First-principles data

Measurements on CuInSnS4 (cubic, Fd-3m) find a density of 4.86 g/cm³ (direct density measurement). DFT (r2SCAN) gives CuInSnS4 [No. 91] a ρ of 4.86 g/cm^3, an E_compound − E_competing phases of -19 meV atom⁻¹ and a crystal binding energy relative to isolated atoms of 3.63 eV per atom.

the study of a defect (r²SCAN+rVV10, against HSE06's band edges) predicts that Zn_{As} in SbAsS3 [No. 62] has a defect formation energy (DFE) with EF at the center of the band gap, under defect-favoring growth conditions of 0.10 eV.

DFT (r2SCAN) gives Sr2SnSe4 [Ama2] a net spin moment of 0.0 μ_B/atom.

DFT (r2SCAN) gives HfSiO4 [I41/amd] a ⟨ħω_LO⟩ of 77 meV.

the study of doping limits (r²SCAN, against HSE06's band edges) gives scandium carbodiimide (Sc2(CN2)3) [No. 167] an n-type dopability limit below the conduction-band minimum (CBM) of 0.677 eV and a p-type pinning energy relative to the VBM of 1.84 eV.

B3LYP gives Cu8Sn3AsS12 [No. 1] a ρ of 4.30 g/cm^3 and an E_compound − E_competing phases of 33 meV atom⁻¹.

DFT (r2SCAN) gives the (102) surface of Mg2HgCdSe4 [No. 121] a ΔE_ads of undissociated H2 at the r²SCAN level of -0.12 eV.

r²SCAN+rVV10 predicts that the (031) surface of Au2SnTeS2 [No. 44] (remark: may be polar) has a surface energy per unit area of 0.3 J/m2.

DFT (r2SCAN) gives Zn2Si2AsP3 [No. 5] a computed direct gap Eg^dir of 1.49 eV.

r²SCAN+rVV10 gives V3WO4(PO4)4 [No. 3] (remark: the magnetic order is undecided) a net spin moment of 0.0 μ_B/atom.

DFT (r2SCAN) predicts that ordered CdSe0.8S0.2 [No. 156] has a shear modulus of 15 GPa and a Young modulus of 42 GPa.

DFT (r2SCAN) gives Ca2TiWO6 [No. 14] a net spin moment of 0.0 μ_B/atom.

DFT (r2SCAN) predicts that a neutral Mg vacancy in Mg4GeSi [R-3m] has a vacancy-induced Δμ_tot of 0.00 μB.

DFT (r2SCAN) gives Sr2Cu3Sn5 [No. 72] a ρ of 6.72 g/cm^3, an E_compound − E_competing phases of 29 meV atom⁻¹, a crystal binding energy relative to isolated atoms of 3.50 eV per atom and a DOS at the Fermi level of 0.36 per eV per atom.

r²SCAN+rVV10 predicts that the (40-1) surface of Be2Ge2AsP3 [C2] has a surface energy per unit area of 1.3 J/m2.

DFT (r2SCAN) predicts that Rb3GdBr6 [C2] has a V/N of 46 Å³ per atom.

DFT (r2SCAN) gives HoNbB4 [P6/mmm] a compression modulus of 231 GPa.

r²SCANh gives SrTe2 [No. 140] a formation energy per atom of -1.4 eV per atom.

r²SCAN+rVV10 gives ordered Mg0.25Cd0.75Se [No. 215] a V/N of 28 Å³ per atom.

r²SCAN+rVV10 predicts that CsSc2Br6 [No. 12] has a V/N of 37 Å³ per atom.

DFT (r2SCAN) predicts that the (111) surface of CeIn2Bi [No. 123] has a work function Φ of 3.7 eV.

hybrid DFT (HSE06) gives chalcopyrite copper indium telluride a net spin moment of 0.0 μ_B/atom.

r²SCAN, harmonic gives KAlTe2 [No. 140] a minimum optical phonon frequency at q = 0 (r2SCAN, imaginary given as negative) of 59 cm-1, a highest zone-centre mode frequency from r²SCAN, neglecting LO–TO splitting of 343 cm-1, a lowest cell-doubling phonon frequency (r2SCAN, negative if imaginary) of 36 cm-1, a frequency of the most unstable phonon mode from r2SCAN (negative, or 0 if all modes are stable) of 0 cm-1, a phonon cutoff frequency from r2SCAN of 358 cm-1 and an average phonon frequency ⟨ω⟩ calculated with r2SCAN of 139 cm-1.

DFT (r2SCAN) gives Sc2FeAl8 [No. 123] a ρ of 3.30 g/cm^3, an E_compound − E_competing phases of 14 meV atom⁻¹, a crystal binding energy relative to isolated atoms of 4.18 eV per atom and a DOS at the Fermi level of 0.30 per eV per atom.